formula  symmetry  method  calculated energy gap [eV]
orthorhombic MgZnSiS<sub>4</sub>  Imma  DD-PBE0  1.8